formula & system & method & remark & binding energy E$_b$ of the carbon 1s level with respect to the vacuum level of the surface without adsorbates (calibrated to one measured line) [eV] \\
\hline
α-cristobalite SiO2(101) with 4.9 single silanols per nm² & C atom (in C4H11N2Sb; bonded to 2 H and N) of the adsorbed product of the step O-Sb(NMe2)2* + H → O-Sb(NMe2)(NMeCH2)* + H2 (earlier: Sb(NMe2)3 binds at O-H and loses NMe2 as HNMe2), coverage 0.61 per nm² & HSE06 ΔSCF on r2SCAN+rVV10 geometries & its lab check passed, but had no case like this; the product may have lower forms; less sure, as electrons probably drifted into a level that the hole pulls down; about the mean of a spin-split line & 290.15 \\